Calculated properties

Task: estimate the DFT-LDA result for BaCuBi in #194 (compare: mixture).
Answer: computed E_g (LDA) 0.00 eV